At the DFT-LDA level, Zr2N (I41/amd, #141) shows a near-Fermi-level density of states (DOS, window half-width ≈ 0.2 eV) of 0.417 states/eV per atom.
According to r²SCAN, WV (Fd-3m, #227) has an E_form of -0.08 eV per atom.
At the HSE level, C15b Ni4LaMg (remark: doubtful: it includes the strain energy of another functional's geometry) shows an E_form of -0.24 eV per atom.
According to PET-OMat-S (machine-learned potential), Sr2Zn2In2GaSn3 (C2) has an E_form of -0.33 eV per atom.
According to M06-SX, TiRuIrPt (Pmmm) has a calculated energy band gap of 0.00 eV.
At the r²SCAN level, Ga7P6Sb (R3m, #160) (using the In7P6Sb cell parameters) shows a calculated energy band gap of 0.00 eV.
According to PET-MAD-S 1.6 (machine-learned potential), YLiTe2 (P3m1, #156) has a K0 of 29 GPa.
At the GGA-PBEsol level, SnCu2Te3 (Imm2, #44) (+3% equibiaxial strain in (010)) shows a near-Fermi-level density of states (DOS, window half-width ≈ 0.2 eV) of 0.184 states/eV per atom, an energy relative to the unstrained structure of 14.59 meV per atom and a mean in-plane normal stress in the tension-positive convention of 2.666 GPa.
Experiment gives AlCuSe2 (I-42d) a band gap of 2.7 eV. At the LC-ωPBE level, chalcopyrite AlCuSe2 shows a calculated energy band gap of 7.18 eV.
At the HSE level, HfYP2 (C2/m, #12) shows an atomic volume of 19.9 Å³ per atom.
According to r²SCAN, K3ClBr2 (P-3m1) has a min. optical phonon freq. at Γ (imag. as negative) of 58.76 cm⁻¹.
At the HSE12s level, VZrC (I-42d, #122) shows a calculated energy band gap of 0.00 eV.
At the r²SCAN level, CdCu2SiSe2Te2 (Fmm2, #42) shows an E_form of -0.33 eV per atom.
According to PET-MAD-S 1.6 (machine-learned potential), CdPbSe2 (R-3m, #166) has an isotropic shear modulus μ (Hill approximation) of 23.69 GPa, a Young's modulus (Voigt–Reuss–Hill average) of 62.50 GPa, a C11 of 86.51 GPa, a C12 of 44.22 GPa, a C13 of 42.86 GPa and a C33 of 85.25 GPa.
At the GGA-PBEsol level, FeCa2O2F2 (I4/mmm, #139) (remark: doubtful) shows a K0 of 96 GPa.
At the PBEsol+SOC level, Ca4Pt (P2/m) shows a near-Fermi-level density of states (DOS, window half-width ≈ 0.2 eV) of 0.663 states/eV per atom.
At the PBEsol+D3 level, Li2KAs (Pmmn, #59) shows an E_form of -0.65 eV per atom.
According to vdW-DF-cx, WSe3 (Pm-3m) (+2.4% biaxial strain in the (001) plane, other dimensions held) (remark: without LO-TO splitting) has a highest phonon wavenumber at q = 0 (without LO–TO splitting) of 225 cm⁻¹.
According to GGA-PBEsol, InZn2LiO4 (I-42m, #121) has a K0 of 104 GPa.
According to r²SCAN, VHf3C2Si2 (P3m1, #156) has an atomic volume of 14.4 Å³ per atom.
At the r²SCAN level, Ga3AlRb4Si2Ge2 (Imm2, #44) shows a hole effective mass mh* harmonically averaged over directions of 0.083 m₀, a highest Γ-point phonon frequency of the simulation cell of 436.0 cm⁻¹ and an energy relative to the composition-weighted average of Rb2Ga2SiGe and Rb2Al2SiGe in their P-6m2 forms of 3.397 meV per atom.
At the DFT-LDA level, MgScYAl (F-43m) shows a K0 of 67 GPa.
According to HSE, Zn6CdS7 (R3m, #160) (under +1.8% shear between [11-20] and [0001]) has a mean nearest-neighbour distance of 2.358 Å, a shortest S–neighbor distance in the first coordination shell of 2.341 Å and a longest S–X distance (X = first-shell neighbor) of 2.534 Å.
According to r2SCAN+D3(BJ), SnPt2S2Se4 (Cm) has a Sn-site bond length averaged over the 6 nearest neighbours of 2.628 Å.
According to r²SCAN, Pt3HfMg2 (P4/mmm, #123) has a c-axis resistivity scaling figure of merit (ρ0λ) of 37.40 10⁻¹⁶ Ω m².
According to GGA-PBEsol, TiMoP2 (P-3m1) has an E_form of -0.97 eV per atom.
According to r2SCAN+rVV10, GaIn2B6 (R-3m, #166) has a calculated energy band gap of 0.00 eV.
According to rVV10, Zr2BC (Amm2) has an atomic volume of 13.0 Å³ per atom.
At the GGA-PBEsol level, ZnBe4Se5 (I-4m2, #119) shows a K0 of 76 GPa.
At the GGA-PBEsol level, Zr2Pt2GaP (I-42d) shows a K0 of 157 GPa.
At the mBEEF level, Li2NaF3 (Immm, #71) shows an electron band mass of 0.71 m₀.
At the r²SCAN level, Li3AsSe3S (Cm, #8) shows a hole effective mass mh* harmonically averaged over directions of 1.117 m₀.